crystalline Ti3Ir on amorphous HfO2 with 7 O/nm² between them by r2SCAN with HSE06 band edges (remark: a learned potential made the glass; doubtful) => p-type Schottky barrier height 4.027 eV
Ba on CdS(0001) by r2SCAN with HSE06 band edges (remark: this method failed a lab check: a barrier's change between two contacts on one III–V crystal; this method failed a lab check: a barrier's change between two nitrides or other such compounds on Si or Ge) => n-type Schottky barrier height -0.33 eV, p-type Schottky barrier height 2.49 eV
GaN covered by a-La₀.₈Sr₀.₂O₁.₄ by dielectric-dependent PBE0 (remark: a learned potential made the glass) => computed forbidden gap width of the dielectric 4.931 eV
Pd(111) on LaScO3(001) (orthorhombic perovskite structure) by r2SCAN+rVV10 with HSE06 band edges => n-type Schottky barrier height 3.01 eV
ScAs/4H-SiC (0001) Schottky contact by r2SCAN with HSE06 band edges (remark: this method failed its lab check) => n-type Schottky barrier height 1.26 eV, p-type Schottky barrier height 1.88 eV
junction between GaSb₀.₈₇₅As₀.₁₂₅ and Ga₀.₆₂₅Al₀.₃₇₅Sb, (001) orientation, at the in-plane lattice constant of InAs by HSE06 + SOC => conduction-band edge of Ga0.625Al0.375Sb above that of GaSb0.875As0.125 0.454 eV, valence-band edge of GaSb0.875As0.125 above that of Ga0.625Al0.375Sb 0.123 eV, computed band gap E_g of GaSb0.875As0.125 0.487 eV, computed band gap E_g of Ga0.625Al0.375Sb 1.064 eV
AgAlTe₂ (110)/CdSnAs₂ (110) heterointerface by r2SCAN+rVV10 (remark: not checked against measurements) => valence-band edge of AgAlTe₂ above that of CdSnAs₂ -0.11 eV, conduction-band edge of AgAlTe₂ above that of CdSnAs₂ 1.47 eV
Be/AlAs (110) Schottky contact by r2SCAN with HSE06 band edges (remark: this method failed a lab check: a barrier's change between two contacts on one III–V crystal; this method failed a lab check: a barrier's change between two nitrides or other such compounds on Si or Ge) => n-type Schottky barrier height 0.64 eV, p-type Schottky barrier height 1.35 eV
amorphous Zr0.9La0.1O1.67N0.19 on GaN by r2SCAN with hybrid band edges (remark: a learned potential made the glass) => valence band offset (VBO, barrier for holes) 0.504 eV
MoSSe/ZrS₂ heterobilayer by r2SCAN+rVV10 with HSE06 band edges => conduction-band edge of MoSSe above that of ZrS₂ 1.327 eV
β-W (111)/Pt (111) interface by r2SCAN+rVV10 => separation work 6.01 J/m2, shortest nearest-neighbor distance across the interface 2.55 Å, contact potential difference Φ(W) − Φ(Pt) -1.44 eV
ScTa/a-Al₂O₃ stack by r2SCAN (remark: a learned potential made the glass; this method failed a lab check: effective work function on HfO₂) => effective work function 3.566 eV